At the DFT-PBE level, the (100) facet of rutile-type IrO₂ (9.1 Å thick) shows a surface energy per unit area of 1.91 J/m2.
At the HSE06@PBE level, the (11-20) facet of ordered ZnS₀.₅Se₀.₅ [#160] (3.9 Å thick) shows an electron affinity χ of 2.97 eV.
At the PET-MAD-S 1.6 (machine-learned potential) level, Au₄Pb₂AsP₂Sb [#8] shows a V/N of 24.5 Å3/atom.
According to DFT-PBEsol, gallium incorporated on the tin sublattice (Ga_Sn) in SnGeSiN₄ [#9] (1-in-4 replacement) has a lattice constant a of 6.855 Å, a b of 9.829 Å, a lattice constant c of 5.929 Å, a ⟨d_NN⟩ (dopant site, 4-fold coordination) of 1.879 Å and a ΔV_atom/V_atom of -1.771 %.
At the PBE+D3(BJ) level, a 2D form of ordered InTe₀.₇₅S₀.₂₅ (remark: doubtful) shows an electron affinity χ of 3.68 eV.
According to DFT-PBE, a sheet of NbWS4 has a density of states N(E) averaged over approximately E_F ± 0.4 eV of 0.437 states/eV per atom.
At the DFT (LDA) level, a 2D form of Sb₂Se₂Te [#166] (1L) shows a theoretical E_g (direct) of 0.978 eV.
According to DFT-PBE, a neutral aluminum vacancy defect (v_Al) (next to 8 Al and 4 Mo) in TiMoCoAl₅ [#123] (periodic cell with 32 atoms) has a mean outward displacement of first-shell atoms from the defect site of -0.040 Å and a maximum atomic displacement in the host lattice of 0.088 Å.
According to DFT-PBE, a 2D form of ordered SnS₀.₅Se₀.₅ (remark: doubtful) has an electron affinity χ of 3.36 eV.
At the DFT-PBE level, niobium incorporated on the tungsten sublattice (Nb_W) in α-WO₃ [#129] (1-in-8 replacement) shows a lattice constant a of 5.391 Å, a lattice constant c of 3.982 Å, a ⟨d_NN⟩ (dopant site, 5-fold coordination) of 1.941 Å and a ΔV_atom/V_atom of 0.892 %.
According to DFT-PBE, a (100)-cut slab of CoAl (around 8 Å in thickness, indices relative to the ordered structure's axes, outermost Al exchanged for Si) has a workfunction of 4.46 eV.
According to DFT-PBEsol, the (100) facet of SnPb₂S₃ [#71] (8.3 Å thick) has a surface energy per unit area of 0.30 J/m2.
At the vdW-DF-cx level, the (010) facet of Ta₂O₅ [#65] (6.6 Å thick) shows an ionization potential of 5.52 eV.
According to DFT-PBEsol, BaZrGe₂ [#31] has a density of states N(E) averaged over approximately E_F ± 0.2 eV of 0.588 states/eV per atom.
At the DFT (LDA) level, face-centered cubic Ru shows a lattice constant a of 3.750 Å, a volumetric mass density of 12.73 g cm⁻³, a nearest-neighbor distance averaged over all atoms of 2.652 Å and a min. internuclear distance of 2.652 Å. Experiment gives Ru (hcp, P63/mmc) a density of 12.2 g/cm³ (293 K).
According to revPBE, a neutral sodium vacancy defect (v_Na) (9-fold site) in hexagonal Na₃Bi [#194] (periodic cell with 24 atoms) (remark: doubtful: the moment doesn't fit the electron count, so bands are partly filled on this k-mesh) has a net magnetic moment of the simulation cell (spin only) of 0.549 Bohr magnetons and a maximum spin magnetic moment on a single atom of 0.127 Bohr magnetons.
At the HSE06@PBE level, the (100) facet of β-Ga₂O₃ [#12] (17.9 Å thick) shows a theoretical band gap E_g of 4.01 eV. Measurements on bulk Ga2O3 (β, C2/m) find an optical gap of 4.7 eV (single crystal, (100) face, UV transmission).
At the DFT-HSE06 level, Sb substituting for Te in a sheet of WTe2 (under +1% of biaxial strain in its plane, 7.14% Sb) (remark: doubtful) shows a workfunction of 5.04 eV.
At the DFT-r2SCAN level, a sheet of In3Se2S (remark: doubtful) shows an ionization potential of 6.28 eV.
According to DFT-r2SCAN, Ga₄Al₂As₅P [#1] has a directional harmonic mean hole mass ⟨1/m_h*⟩⁻¹ of 0.235 m₀ and an alloy formation enthalpy from the Cc parent compounds Ga₂AlP₃ and Ga₂AlAs₃ of 3.842 meV atom⁻¹.
According to DFT-PBE, antimony incorporated on the cadmium sublattice (Sb_Cd) (site 4 of 4) in MgCd₄ZnTe₆ [#8] (1-in-12 replacement) has a lattice constant a of 15.31 Å, a b of 4.618 Å, a lattice constant c of 13.19 Å, a ⟨d_NN⟩ (dopant site, 4-fold coordination) of 3.095 Å and a ΔV_atom/V_atom of 1.270 %.
According to DFT-PBE, the (100) facet of NiPdGe₂ [#31] (8.8 Å thick) has a theoretical band gap E_g of 0.00 eV.
At the PBE+D3(BJ) level, a 2D form of ordered W₀.₅Mo₀.₅Te₂ [#6] (1L) shows a total density of states (TDOS) at E_F of 0.197 states/eV per atom.
According to DFT-r2SCAN, a neutral carbon vacancy defect (v_C) (site 2 of 2) in Nb₂CN [#74] (relative to the pure elements, supercell of 32 atoms) has a ΔE_f of 0.21 eV.